First-principles data

DFT-HSE06 gives LuBiO4 (C2/c) (on the lattice of ScBiO4) a mean distance to the nearest neighbour of 2.032 Å and a mean distance from the Lu site to its 6 nearest neighbours of 2.244 Å.
r²SCANh gives orthorhombic GeSiO4 (#65) a computed band gap of 5.0 eV.
B3LYP+SOC gives rhombohedral Mg2Cd5STe6 (#160) (+1.2% (0001) biaxial strain) a volume of 35 Å³ per atom.
r²SCAN+rVV10 predicts that Mn2AlGe (I4mm) (+1% uniaxial strain along [110]) (remark: doubtful: the average over energy may be far from the value at the Fermi level itself, and can even change the other way) has a density of states within about 0.2 eV of the Fermi level of 0.587 states/eV per atom.